DFT results

compound & space group & method & modulus of rigidity [GPa] & tensile modulus [GPa] & Poisson's ratio (μ) & density [g/cm³] & inverse volume compressibility [GPa] & universal anisotropy \\
\hline
FePd6Au2 & C2/m & DFT (r2SCAN) & 52.0 & 142 & 0.37 & 13.2 & 177 & 1.5 \\
lucabindiite (KAs4O6Cl) & - & r2SCAN+rVV10 & 18.5 & 49.4 & 0.33 & 3.76 & 36.7 & 20 \\
rhombohedral Au3Pt & No. 166 & DFT (r2SCAN) & 31.7 & 89.8 & 0.42 & 19.3 & 180 & 1.3 \\
monoclinic Ta2TiS6 & No. 12 & r2SCAN+rVV10 & 26.2 & 66.1 & 0.26 & 5.59 & 36.1 & 9.4 \\
monoclinic RhMo2Ta6 & No. 12 & DFT (r2SCAN) & 109 & 284 & 0.30 & 15.1 & 235 & 0.04 \\
tetragonal RhBa2N2 & No. 139 & DFT (r2SCAN) & 22.4 & 60.0 & 0.34 & 6.01 & 62.3 & 1.3 \\
cubic ordered Ga0.75Al0.25P & No. 215 & DFT (r2SCAN) & 56.0 & 139 & 0.24 & 3.67 & 88.3 & 0.44 \\
Ti5TaAl2 & Pbam & DFT (r2SCAN) & 66.1 & 168 & 0.27 & 5.91 & 121 & 2.3 \\